DFT results

alpha-Al2O3, La-Ca pair (LaAl–CaAl), lowest-energy structure taken separately for each charge; DFT-HSE06 (remark: not checked against measurements); relaxation volume in charge state -1 with the Fermi level at the valence band maximum: 29.4 Å3; relaxation volume for q = -1, E_F at the CBM: 21.2 Å3; formation energy shift per percent of tensile biaxial (001) strain, q = -1, at E_F = E_V: -1071 meV/%; minimum ∂E_form/∂ε over orientations, uniaxial tension along [100] with lateral relaxation, charge state -1, Fermi level at E_v: -400 meV/%; max ∂E_form/∂ε for [100] uniaxial stress, tension positive, maximum taken over orientations, charge state q = -1, ε_F = VBM: -363 meV/%
wurtzite GaN (space group P63mc), Mn on Ga's site next to S on N's site, in its lowest form at each charge; DFT-r2SCAN (remark: not checked against measurements); relaxation volume of the defect with charge 0: 15.2 Å3; dE_f/dε for biaxial strain in the (001) plane, tension positive, q = 0: -270 meV/%; minimum ∂E_form/∂ε over orientations, uniaxial tension along [100] with lateral relaxation, charge state 0: -105 meV/%; strain sensitivity of the defect formation energy under [100] uniaxial tensile stress, signed maximum over orientations (q = 0): -85 meV/%